monoclinic Sc₄AsSb₂Bi in P2/m, No. 10 (-3.6% biaxial strain in the (001) plane, other dimensions held) was studied in PBEsol (remark: without LO-TO splitting), where its ω_max(Γ) equals 285 1/cm.

rhombohedral ordered Sn₀.₅Ge₀.₂₅Si₀.₂₅ in R3m, No. 160 (+1.5% biaxial strain in the (0001) plane) was studied in GFN1-xTB (tight binding), where its E_strain equals 3.854 meV atom⁻¹ and its avg. in-plane stress (+ = tension) equals 1.374 GPa.